Calculated properties

1. cubic zirconium(III) nitride, neutral nitrogen vacancy (V$_{\mathrm{N}}$): r²SCAN with the RPA's correction formation energy of a neutral vacancy of the highest-electronegativity element, including the random phase approximation correction 3.55 eV